Calculated properties

At the r2SCAN with HSE06 band edges level, a film of tantalum on a-SiO2 (remark: a learned potential made the glass; doubtful) shows a Schottky barrier to the valence band of 5.21 eV.